Task: estimate the LAK result for CaGe (Cmcm, No. 63) (r2SCAN structure, axes c < a < b).
Answer: (ρ₀λ)_a, constant mean free path 34.9 ×10⁻¹⁶ Ω m², b-axis ρ₀λ figure of merit in the constant-mean-free-path approximation 59.8 ×10⁻¹⁶ Ω m², ρλ along the c axis at constant λ 22.4 ×10⁻¹⁶ Ω m² and resistivity-mean free path product ρλ in the constant-λ approximation (from the orientationally averaged conductivity) 33.4 ×10⁻¹⁶ Ω m²

Task: estimate the LAK result for Au₄Ca₅ (P2₁/c, No. 14) (r2SCAN structure, axes c < a < b).
Answer: resistivity-mean free path product ρλ in the constant-λ approximation (from the orientationally averaged conductivity) 25.8 ×10⁻¹⁶ Ω m²